crystal & case & functional & result \\
\hline
gaseous Si(iPr)F2⁺ & singlet, cation of: difluoro(isopropyl)silicon & ωB97X-D3(BJ) & Si(center)–C(ligand) distance 1.824 Å; Si(center)–F(ligand) distance 1.544 Å; smallest carbon–silicon–fluorine angle 123 deg; largest C–Si–F bond angle 124 deg; F–Si–F valence angle 113 deg \\
second transition state in the aqueous cleavage of the Si-C bond of SiF3-CH3 (a cluster model of a low-k organosilicate) by F⁻ & 4 further explicit waters, etchant at 1 mol/L, associative path; at this point: Si-O forms & B3LYP-D4/C-PCM & distance between the central Si and the leaving C 1.866 Å; absolute value of the imaginary frequency 42 cm-1; Si-O distance (forming bond) 2.672 Å; angle θ between the incipient bond and the bond to the leaving group (LG) 178 deg \\